Relaxed structures from a DFT study of O on As's site at the Al core of the 30° Shockley partial in AlAs (F-43m)

They can include metastable forms and reference structures, such as a clean host or a free molecule. Learned potentials proposed many of the starting structures, and made any amorphous part.

The defect in the perfect supercell (Al288As287O, net moment 1 μB), relaxed in r2SCAN:
576
Lattice="20.8685 -19.675 0 20.8685 19.675 0 0 0 16.0646" pbc="T T T"
As 20.859 -17.223 0
Al 23.18 -16.397 -0.001
As 23.187 -13.937 -0.001
Al 18.546 -13.126 -0.001
Al 25.508 -13.112 -0.002
As 11.594 -10.664 0
As 18.551 -10.664 -0.001
Al 13.913 -9.842 0
Al 20.869 -9.84 -0.001
As 13.913 -7.381 0
Al 9.274 -6.559 0.001
Al 16.232 -6.559 -0.001
As 9.271 -4.099 0.001
As 16.231 -4.098 -0.001
As 37.071 -4.119 0.021
Al 4.628 -3.279 0.002
Al 11.59 -3.277 0
As 4.631 -0.819 0.001
As 11.59 -0.817 0
As 39.396 -0.832 0.002
Al 6.95 0.004 0.001
Al 13.909 0.005 -0.001
Al 41.719 -0.007 0
As 6.954 2.465 0
As 13.908 2.466 0
Al 9.272 3.289 -0.001
Al 16.227 3.289 -0.001
As 23.186 5.738 0
As 9.276 5.752 0
As 16.226 5.751 0.002
Al 11.592 6.578 -0.001
Al 18.548 6.561 0.004
As 11.597 9.043 0.002
As 18.549 9.019 0.01
As 25.506 9.016 0.002
Al 20.869 9.837 0.007
Al 27.825 9.834 0
Al 13.909 9.865 0.002
As 13.921 12.329 0.023
As 20.867 12.296 0.011
As 27.824 12.295 0.003
Al 16.246 13.105 0.046
Al 23.185 13.116 0.006
As 23.175 15.576 0.004
Al 18.521 16.389 0.002
Al 29.079 -3.29 1.93
Al 31.343 -0.087 1.93
Al 19.705 -16.399 2.01
As 19.71 -13.939 2.008
As 26.664 -13.934 2.008
Al 15.071 -13.127 2.005
Al 22.029 -13.116 2.007
As 15.072 -10.665 2.006
As 22.034 -10.656 2.006
As 28.988 -10.653 2.009
Al 10.435 -9.841 2.007
Al 17.391 -9.841 2.006
Al 24.354 -9.834 2.005
Al 31.306 -9.828 2.015
As 10.434 -7.381 2.009
As 17.392 -7.38 2.007
As 24.36 -7.373 2.002
As 31.316 -7.372 2.006
Al 12.752 -6.559 2.008
Al 19.711 -6.558 2.005
Al 26.682 -6.553 1.998
Al 33.646 -6.57 2.048
As 5.789 -4.099 2.011
As 12.75 -4.098 2.009
As 19.713 -4.097 2.004
As 26.732 -4.095 1.967
As 33.648 -4.12 1.985
Al 8.11 -3.278 2.01
Al 15.069 -3.277 2.007
Al 22.034 -3.28 1.998
Al 35.958 -3.3 2.047
As 1.147 -0.822 2.008
As 8.11 -0.818 2.009
As 15.068 -0.816 2.007
As 22.029 -0.819 2.001
As 29.005 -0.836 1.97
As 35.938 -0.836 2.006
Al 3.468 -0.001 2.009
Al 10.429 0.004 2.008
Al 17.387 0.005 2.006
Al 24.349 -0.001 1.994
Al 38.251 -0.008 2.015
As 31.321 2.394 1.968
As 3.472 2.459 2.008
As 10.43 2.465 2.007
As 17.385 2.466 2.008
As 24.346 2.459 2.001
As 38.256 2.452 2.009
Al 5.792 3.281 2.008
Al 12.749 3.288 2.007
Al 19.706 3.281 2.006
Al 26.666 3.275 1.994
Al 33.622 3.26 1.999
As 19.706 5.74 2.012
As 26.665 5.735 2.003
As 33.622 5.722 2.003
As 12.749 5.75 2.007
Al 8.115 6.564 2.01
Al 15.067 6.572 2.011
Al 22.026 6.558 2.009
Al 28.986 6.55 2.001
As 15.067 9.035 2.013
As 22.027 9.018 2.015
As 28.985 9.012 2.007
Al 17.393 9.831 2.024
Al 24.346 9.837 2.011
As 17.405 12.286 2.042
As 24.344 12.297 2.014
Al 19.715 13.114 2.024
Al 26.663 13.116 2.011
As 19.691 15.573 2.014
Al 22.013 16.393 2.012
As 20.866 -17.217 4.018
Al 23.184 -16.396 4.017
As 16.232 -13.94 4.015
As 23.186 -13.936 4.016
Al 18.551 -13.118 4.016
Al 25.505 -13.116 4.016
As 11.595 -10.665 4.014
As 18.553 -10.658 4.015
As 25.508 -10.656 4.015
Al 13.913 -9.842 4.015
Al 20.872 -9.836 4.014
Al 27.826 -9.836 4.016
As 13.913 -7.381 4.016
As 20.875 -7.376 4.012
As 27.831 -7.377 4.011
Al 9.273 -6.559 4.018
Al 16.232 -6.559 4.015
Al 23.196 -6.556 4.008
Al 30.152 -6.562 4.01
As 9.268 -4.099 4.019
As 16.23 -4.098 4.014
As 23.211 -4.097 3.997
As 30.156 -4.104 3.984
Al 4.628 -3.28 4.02
Al 11.588 -3.278 4.017
Al 18.55 -3.276 4.011
Al 25.54 -3.282 3.977
Al 32.468 -3.285 3.975
As 4.629 -0.82 4.018
As 11.588 -0.817 4.016
As 18.546 -0.815 4.014
As 25.517 -0.823 3.994
As 32.47 -0.831 3.984
As 39.416 -0.823 4.022
Al 6.949 0 4.017
Al 13.907 0.005 4.016
Al 20.867 0.001 4.009
Al 27.839 -0.011 3.983
Al 34.787 -0.008 4.01
As 27.831 2.448 3.995
As 6.951 2.46 4.017
As 13.907 2.466 4.016
As 20.865 2.461 4.014
As 34.782 2.451 4.012
Al 30.157 3.247 3.978
Al 9.27 3.281 4.017
Al 16.226 3.287 4.017
Al 23.185 3.279 4.009
Al 37.099 3.275 4.016
As 9.272 5.74 4.017
As 16.225 5.748 4.021
As 23.185 5.739 4.017
As 30.15 5.714 3.998
Al 32.464 6.549 4.01
Al 11.591 6.562 4.02
Al 18.547 6.557 4.024
Al 25.505 6.557 4.011
As 11.594 9.02 4.022
As 18.549 9.015 4.032
As 25.504 9.017 4.019
Al 13.914 9.832 4.034
Al 20.868 9.837 4.026
Al 27.824 9.835 4.015
As 20.87 12.296 4.033
As 27.822 12.296 4.019
Al 16.238 13.11 4.044
Al 23.187 13.116 4.025
As 23.176 15.576 4.023
Al 18.554 16.393 4.035
Al 20.864 19.674 4.021
As 37.111 -4.107 4.054
As 13.923 12.287 4.055
Al 19.707 -16.397 6.026
As 19.709 -13.938 6.025
As 26.663 -13.936 6.025
Al 15.073 -13.119 6.023
Al 22.027 -13.117 6.025
As 15.074 -10.659 6.024
As 22.029 -10.657 6.023
As 28.984 -10.656 6.025
Al 10.436 -9.843 6.022
Al 17.393 -9.838 6.024
Al 24.348 -9.837 6.023
As 10.434 -7.381 6.025
As 17.394 -7.378 6.023
As 24.35 -7.378 6.02
As 31.304 -7.377 6.026
Al 12.753 -6.559 6.024
Al 19.714 -6.557 6.021
Al 26.669 -6.558 6.017
Al 33.621 -6.557 6.048
As 5.783 -4.099 6.033
As 12.751 -4.098 6.024
As 19.716 -4.097 6.015
As 26.668 -4.1 6.002
As 33.622 -4.1 5.991
Al 8.105 -3.28 6.028
Al 15.071 -3.276 6.023
Al 22.038 -3.28 6.006
Al 28.984 -3.279 5.987
Al 35.938 -3.281 6.047
As 1.153 -0.821 6.03
As 8.108 -0.82 6.027
As 15.068 -0.815 6.024
As 22.031 -0.82 6.013
As 28.985 -0.821 5.999
As 35.939 -0.823 6.026
Al 3.472 -0.001 6.028
Al 10.428 0.001 6.026
Al 17.387 0.008 6.024
Al 24.351 -0.003 6.004
Al 31.302 -0.001 5.987
Al 38.256 -0.003 6.029
As 3.474 2.459 6.026
As 10.429 2.461 6.026
As 17.383 2.47 6.029
As 24.349 2.457 6.012
As 31.304 2.456 6.003
As 38.257 2.457 6.025
Al 5.793 3.279 6.026
Al 12.748 3.284 6.027
Al 19.706 3.281 6.025
Al 26.669 3.274 6.005
Al 33.623 3.274 6.018
As 12.749 5.743 6.029
As 19.705 5.74 6.032
As 26.667 5.734 6.015
As 33.623 5.734 6.021
Al 28.989 6.547 6.007
Al 8.113 6.56 6.026
Al 15.068 6.562 6.036
Al 22.025 6.559 6.027
As 15.07 9.02 6.046
As 22.024 9.019 6.035
As 28.987 9.009 6.018
Al 10.434 9.84 6.029
Al 17.389 9.836 6.041
Al 24.344 9.837 6.029
As 24.343 12.297 6.035
Al 19.709 13.116 6.042
Al 26.662 13.115 6.029
As 19.705 15.574 6.047
Al 22.022 16.394 6.037
As 17.392 12.294 6.052
As 20.864 -17.218 8.035
Al 23.183 -16.397 8.034
As 16.231 -13.939 8.032
As 23.186 -13.937 8.033
Al 18.55 -13.118 8.033
Al 25.504 -13.116 8.033
As 11.596 -10.662 8.032
As 18.552 -10.659 8.033
As 25.507 -10.657 8.032
Al 13.915 -9.84 8.033
Al 20.871 -9.838 8.033
Al 27.825 -9.835 8.032
As 13.914 -7.379 8.032
As 20.872 -7.378 8.031
As 27.826 -7.377 8.028
Al 9.275 -6.56 8.034
Al 16.234 -6.558 8.031
Al 23.193 -6.559 8.029
Al 30.143 -6.554 8.029
As 9.271 -4.099 8.034
As 16.234 -4.097 8.03
As 23.185 -4.1 8.02
As 30.135 -4.096 7.998
Al 4.62 -3.281 8.044
Al 11.59 -3.277 8.033
Al 18.555 -3.277 8.027
Al 25.501 -3.279 8.009
Al 32.447 -3.269 7.984
As 4.627 -0.821 8.039
As 11.589 -0.816 8.034
As 18.55 -0.817 8.029
As 25.503 -0.82 8.014
As 32.456 -0.814 7.998
As 39.41 -0.823 8.04
Al 6.948 0 8.036
Al 13.908 0.006 8.034
Al 20.871 -0.001 8.024
Al 27.819 0.003 8.004
Al 34.776 -0.003 8.03
Al 41.728 -0.002 8.038
As 6.95 2.46 8.035
As 13.907 2.468 8.037
As 20.869 2.459 8.03
As 27.824 2.461 8.015
As 34.78 2.456 8.029
Al 9.27 3.282 8.035
Al 16.224 3.295 8.041
Al 23.19 3.276 8.024
Al 30.141 3.283 8.009
Al 37.098 3.276 8.033
As 9.272 5.742 8.035
As 23.189 5.736 8.031
As 30.144 5.74 8.021
Al 11.589 6.566 8.037
Al 18.545 6.563 8.042
Al 25.509 6.554 8.027
Al 32.465 6.552 8.03
As 11.592 9.025 8.039
As 25.507 9.014 8.033
Al 20.864 9.84 8.045
Al 27.828 9.83 8.03
As 27.825 12.292 8.035
Al 23.181 13.117 8.044
As 37.087 -4.099 8.065
As 16.22 5.759 8.054
As 18.543 9.022 8.052
Al 13.909 9.85 8.053
As 13.907 12.307 8.065
As 20.862 12.3 8.053
Al 16.226 13.119 8.055
As 23.163 15.577 8.056
Al 18.536 16.393 8.053
Al 19.703 -16.401 10.042
As 19.708 -13.941 10.042
As 26.663 -13.935 10.042
Al 15.072 -13.124 10.042
Al 22.027 -13.118 10.042
As 15.073 -10.663 10.041
As 22.031 -10.658 10.041
As 28.985 -10.65 10.042
Al 10.436 -9.841 10.04
Al 17.392 -9.84 10.041
Al 24.351 -9.837 10.042
Al 31.301 -9.821 10.043
As 10.435 -7.38 10.041
As 17.392 -7.38 10.04
As 24.355 -7.377 10.04
As 31.303 -7.365 10.042
Al 12.754 -6.559 10.041
Al 19.712 -6.559 10.039
Al 26.675 -6.555 10.039
As 5.791 -4.1 10.046
As 12.752 -4.098 10.04
As 19.712 -4.098 10.037
As 26.654 -4.097 10.018
As 33.597 -4.083 9.991
Al 8.111 -3.278 10.043
Al 15.072 -3.277 10.039
Al 22.033 -3.28 10.034
Al 28.966 -3.268 9.994
As 8.111 -0.817 10.043
As 15.07 -0.816 10.04
As 22.029 -0.821 10.034
As 28.973 -0.813 10.012
As 35.927 -0.827 10.043
Al 3.464 -0.004 10.047
Al 10.43 0.006 10.042
Al 17.389 0.004 10.038
Al 24.348 -0.002 10.028
Al 31.285 0.012 9.994
Al 38.243 -0.007 10.044
As 3.47 2.457 10.044
As 10.431 2.468 10.044
As 17.388 2.465 10.042
As 24.348 2.457 10.033
As 31.297 2.468 10.018
As 38.253 2.453 10.042
Al 5.79 3.28 10.043
Al 12.749 3.293 10.045
Al 19.709 3.28 10.039
Al 26.667 3.276 10.029
Al 33.621 3.267 10.04
As 19.709 5.739 10.045
As 26.667 5.735 10.036
As 33.623 5.729 10.04
As 12.749 5.757 10.05
Al 8.114 6.565 10.042
Al 22.029 6.557 10.041
Al 28.987 6.552 10.036
As 22.028 9.016 10.047
As 28.986 9.012 10.04
Al 24.347 9.835 10.043
As 24.345 12.295 10.048
Al 26.664 13.114 10.044
Al 33.616 -6.531 10.07
Al 35.912 -3.285 10.07
As 1.141 -0.824 10.051
Al 15.059 6.6 10.064
As 15.047 9.074 10.09
Al 17.381 9.847 10.06
As 17.378 12.304 10.066
Al 19.696 13.121 10.061
As 19.648 15.578 10.091
Al 21.984 16.392 10.066
As 11.595 -10.663 12.048
As 18.55 -10.664 12.049
Al 13.913 -9.841 12.049
Al 20.869 -9.841 12.049
As 13.913 -7.38 12.049
As 20.872 -7.38 12.047
Al 9.275 -6.559 12.05
Al 16.232 -6.559 12.048
Al 23.192 -6.559 12.046
As 16.232 -4.098 12.047
As 23.195 -4.099 12.044
As 30.119 -4.083 11.997
Al 11.592 -3.277 12.049
Al 18.551 -3.278 12.046
Al 25.517 -3.28 12.04
Al 32.421 -3.25 11.969
As 11.591 -0.816 12.049
As 18.549 -0.818 12.046
As 25.508 -0.821 12.037
As 32.437 -0.803 11.997
Al 13.91 0.006 12.048
Al 20.869 0 12.043
Al 27.827 -0.003 12.032
As 13.909 2.467 12.05
As 20.868 2.459 12.046
As 27.825 2.456 12.038
Al 16.227 3.289 12.049
Al 23.188 3.277 12.042
Al 30.146 3.266 12.04
As 23.188 5.737 12.048
As 30.145 5.728 12.045
Al 25.507 6.556 12.045
Al 32.463 6.551 12.047
Al 27.826 9.834 12.049
As 20.855 -17.227 12.052
Al 23.176 -16.4 12.052
As 16.229 -13.951 12.05
As 23.186 -13.939 12.05
Al 18.546 -13.126 12.05
Al 25.506 -13.113 12.051
As 25.515 -10.653 12.05
Al 27.835 -9.825 12.053
As 27.846 -7.367 12.05
Al 30.165 -6.531 12.055
As 9.272 -4.099 12.05
Al 4.627 -3.279 12.053
As 4.631 -0.819 12.052
As 39.383 -0.837 12.059
Al 6.951 0.005 12.051
Al 34.762 -0.031 12.056
Al 41.71 -0.013 12.058
As 34.777 2.433 12.051
As 6.955 2.466 12.05
Al 9.273 3.293 12.051
Al 37.09 3.261 12.053
As 9.279 5.757 12.051
As 16.227 5.752 12.055
Al 11.595 6.588 12.057
Al 18.549 6.563 12.054
As 18.548 9.021 12.06
As 25.507 9.015 12.05
As 11.596 9.056 12.058
Al 20.868 9.837 12.056
Al 13.886 9.941 12.105
As 20.864 12.296 12.061
As 27.825 12.294 12.051
Al 16.212 13.129 12.068
Al 23.183 13.115 12.056
As 23.174 15.575 12.057
Al 18.443 16.384 12.106
As 36.944 -4.101 12.159
As 13.861 12.442 12.159
As 26.689 -4.098 14.047
Al 29.017 -3.285 14.034
As 28.991 -0.827 14.037
Al 24.348 -0.002 14.046
Al 31.318 -0.031 14.035
As 31.308 2.433 14.048
Al 26.666 3.276 14.047
Al 19.677 -16.431 14.058
As 19.696 -13.963 14.057
As 26.682 -13.915 14.057
Al 15.071 -13.125 14.056
Al 22.017 -13.129 14.057
As 15.072 -10.664 14.057
As 22.027 -10.666 14.056
As 29.032 -10.6 14.057
Al 10.435 -9.841 14.056
Al 17.391 -9.841 14.056
Al 24.348 -9.84 14.056
Al 31.358 -9.734 14.063
As 10.434 -7.381 14.058
As 17.392 -7.38 14.056
As 24.354 -7.379 14.053
As 31.419 -7.232 14.064
Al 12.753 -6.559 14.057
Al 19.711 -6.559 14.055
Al 26.674 -6.556 14.053
As 5.79 -4.099 14.059
As 12.751 -4.098 14.057
As 19.712 -4.098 14.054
Al 8.11 -3.278 14.058
Al 15.071 -3.277 14.055
Al 22.033 -3.28 14.051
As 35.841 -0.979 14.064
As 1.149 -0.821 14.06
As 8.111 -0.817 14.058
As 15.069 -0.816 14.056
As 22.028 -0.82 14.051
Al 38.179 -0.089 14.063
Al 3.47 0.003 14.059
Al 10.43 0.005 14.057
Al 17.388 0.005 14.054
As 38.222 2.393 14.058
As 3.479 2.465 14.058
As 10.432 2.467 14.057
As 17.387 2.466 14.056
As 24.346 2.458 14.05
Al 5.799 3.294 14.057
Al 12.75 3.29 14.057
Al 19.708 3.28 14.055
Al 33.62 3.266 14.053
As 19.708 5.74 14.06
As 26.666 5.735 14.053
As 33.621 5.727 14.055
As 12.751 5.752 14.059
Al 8.135 6.6 14.058
Al 15.067 6.578 14.059
Al 22.028 6.558 14.057
Al 28.986 6.551 14.053
As 15.068 9.043 14.066
As 22.028 9.017 14.062
As 28.985 9.012 14.057
Al 17.392 9.847 14.069
Al 24.347 9.836 14.059
As 17.382 12.303 14.076
As 24.345 12.296 14.062
Al 19.701 13.112 14.07
Al 26.664 13.115 14.059
As 19.685 15.571 14.067
Al 22.009 16.394 14.061
Al 33.707 -6.178 14.208
Al 35.606 -3.488 14.205
O 33.961 -4.341 14.643
Al 32.754 -3.487 15.844
As 30.311 -4.1 15.973
Al 25.522 -3.282 16.05
As 32.517 -0.979 15.974
Al 27.831 -0.006 16.041
As 16.229 -13.952 16.062
As 25.517 -10.652 16.062
Al 27.838 -9.827 16.062
As 20.873 -7.379 16.062
As 27.844 -7.369 16.057
Al 23.193 -6.558 16.06
Al 30.162 -6.545 16.052
As 23.199 -4.099 16.057
Al 18.55 -3.278 16.061
As 18.547 -0.817 16.062
As 25.51 -0.822 16.051
Al 20.868 0 16.059
Al 34.774 -0.024 16.053
As 34.778 2.436 16.058
As 20.866 2.46 16.062
As 27.827 2.453 16.052
Al 23.186 3.279 16.059
Al 30.15 3.262 16.051
Al 37.093 3.26 16.062
As 30.146 5.724 16.059
Al 32.463 6.55 16.062
Al 25.506 6.556 16.061
